Calculated properties

At the r2SCAN meta-GGA level, the (001) face of monoclinic LaRuSn in C2/m, no. 12 (19.9 Å thin film) shows a mean nearest-neighbour (NN) spacing of 2.574 Å, a film thickness (nucleus to nucleus) of 18.35 Å and a smallest interatomic separation of 2.395 Å.
According to r2SCAN meta-GGA, the (010) face of monoclinic Pb3SnS4 in C2/m, no. 12 (6.2 Å thin film) has a mean nearest-neighbour (NN) spacing of 2.693 Å, a film thickness (nucleus to nucleus) of 4.098 Å and a smallest interatomic separation of 2.520 Å.
At the HSE06 hybrid DFT level, the (110) surface of Rb3TaSe2Po2 in Fmm2 (17.0 Å film) shows a mean nearest-neighbour (NN) spacing of 2.862 Å, a film thickness (nucleus to nucleus) of 15.97 Å and a smallest interatomic separation of 2.355 Å.
At the GGA-PBEsol level, the (001) face of monoclinic In2ZrCl6 in C2/m, no. 12 (22.9 Å thin film) shows a mean nearest-neighbour (NN) spacing of 2.593 Å and a smallest interatomic separation of 2.445 Å.
According to HSE06 hybrid DFT, the (010) face of monoclinic CuAlSeTe in Cc, no. 9 (4.1 Å thin film) has a mean nearest-neighbour (NN) spacing of 2.433 Å, a film thickness (nucleus to nucleus) of 3.264 Å and a smallest interatomic separation of 2.355 Å.
At the r2SCAN meta-GGA level, the (11-20) face of trigonal YCuS2 in P3m1, no. 156 (7.7 Å thin film) shows a mean nearest-neighbour (NN) spacing of 2.354 Å, a film thickness (nucleus to nucleus) of 6.270 Å and a smallest interatomic separation of 2.228 Å.
At the r2SCAN meta-GGA level, the (010) face of orthorhombic NiAgIn2 in Imm2, no. 44 (8.6 Å thin film) shows a mean nearest-neighbour (NN) spacing of 2.632 Å, a film thickness (nucleus to nucleus) of 8.159 Å and a smallest interatomic separation of 2.549 Å.
At the r2SCAN meta-GGA level, the (311) face of cubic BaB6 in Pm-3m, no. 221 (3.8 Å thin film) shows a mean nearest-neighbour (NN) spacing of 1.820 Å, a film thickness (nucleus to nucleus) of 3.106 Å and a smallest interatomic separation of 1.527 Å.
At the GGA-PBEsol level, a (001) film of NiCu (ca. 12 Å thick, outermost copper exchanged for ruthenium) shows a mean nearest-neighbour (NN) spacing of 2.463 Å, a height difference Δz between the highest and lowest atoms of 10.75 Å and a nearest-neighbour separation between a substitutional atom and the host film of 2.494 Å.
At the r2SCAN meta-GGA level, the (100) face of tetragonal CaMgIn in P4/nmm, no. 129 (17.8 Å thin film) shows a mean nearest-neighbour (NN) spacing of 3.091 Å, a film thickness (nucleus to nucleus) of 15.60 Å and a smallest interatomic separation of 2.981 Å.
At the HSE06 hybrid DFT level, the (100) face of triclinic ScSeS in P-1, no. 2 (7.4 Å thin film) shows a mean nearest-neighbour (NN) spacing of 2.423 Å, a film thickness (nucleus to nucleus) of 6.194 Å and a smallest interatomic separation of 2.384 Å.
At the r2SCAN meta-GGA level, the (001) face of monoclinic SrGeSe3 in C2/m, no. 12 (4.7 Å thin film) shows a mean nearest-neighbour (NN) spacing of 2.479 Å, a film thickness (nucleus to nucleus) of 2.974 Å and a smallest interatomic separation of 2.300 Å.
According to HSE06 hybrid DFT, the (11-20) face of trigonal InAlSbAs in P3m1, no. 156 (4.3 Å thin film) has a mean nearest-neighbour (NN) spacing of 2.508 Å, a film thickness (nucleus to nucleus) of 2.776 Å and a smallest interatomic separation of 2.413 Å.
At the r2SCAN meta-GGA level, the (11-20) face of rhombohedral NiCuF6 in R-3, no. 148 (12.2 Å thin film) (remark: doubtful) shows a mean nearest-neighbour (NN) spacing of 1.804 Å, a film thickness (nucleus to nucleus) of 12.67 Å and a smallest interatomic separation of 1.715 Å.
According to GGA-PBEsol, the (100) face of tetragonal RhNi3 in I4/mmm, no. 139 (5.3 Å thin film) has a mean nearest-neighbour (NN) spacing of 2.461 Å, a film thickness (nucleus to nucleus) of 3.576 Å and a smallest interatomic separation of 2.444 Å.
According to HSE06 hybrid DFT, the (311) surface of CaF2 in Fm-3m (8.2 Å film) has a mean nearest-neighbour (NN) spacing of 2.215 Å, a film thickness (nucleus to nucleus) of 7.292 Å and a smallest interatomic separation of 2.112 Å.
According to GGA-PBEsol, a (001) film of ScIrAl2 (slab thickness of about 14 Å, indexed in the ordered cell, Al atoms nearest the surface replaced with Tl) has a mean nearest-neighbour (NN) spacing of 2.608 Å, a height difference Δz between the highest and lowest atoms of 13.94 Å and a nearest-neighbour separation between a substitutional atom and the host film of 2.825 Å.
According to r2SCAN meta-GGA, the (11-20) surface of AgIn3 in P-6m2 (8.1 Å film) has a mean nearest-neighbour (NN) spacing of 2.976 Å, a film thickness (nucleus to nucleus) of 6.631 Å and a smallest interatomic separation of 2.812 Å.
According to r2SCAN meta-GGA, the (110) surface of HfZrBi in I4mm (5.3 Å film) has a mean nearest-neighbour (NN) spacing of 2.842 Å, a film thickness (nucleus to nucleus) of 3.904 Å and a smallest interatomic separation of 2.701 Å.
According to HSE06+D3, a sheet of monoclinic In3GaTe2Se2 in Pm, no. 6 (number of layers: 2) has a mean nearest-neighbour (NN) spacing of 2.643 Å, a height difference Δz between the highest and lowest atoms of 14.40 Å and a mean layer spacing of 8.823 Å.
At the GGA-PBEsol level, the (100) face of tetragonal YFe2GeP in I4mm, no. 107 (3.9 Å thin film) shows a mean nearest-neighbour (NN) spacing of 2.334 Å, a film thickness (nucleus to nucleus) of 3.379 Å and a smallest interatomic separation of 2.226 Å.
According to r2SCAN meta-GGA, the (110) face of MnP-type ZrTe in Pnma, no. 62 (6.7 Å thin film) has a mean nearest-neighbour (NN) spacing of 2.823 Å and a smallest interatomic separation of 2.773 Å.
At the r2SCAN meta-GGA level, the (11-20) face of rhombohedral Y2PdSe in R-3m, no. 166 (7.9 Å thin film) shows a mean nearest-neighbour (NN) spacing of 2.775 Å, a film thickness (nucleus to nucleus) of 6.403 Å and a smallest interatomic separation of 2.688 Å.
According to GGA-PBEsol, a (100) film of Ir2CoNi (ca. 7 Å thick, outermost cobalt exchanged for platinum) has a mean nearest-neighbour (NN) spacing of 2.544 Å, a height difference Δz between the highest and lowest atoms of 5.762 Å and a nearest-neighbour separation between a substitutional atom and the host film of 2.656 Å.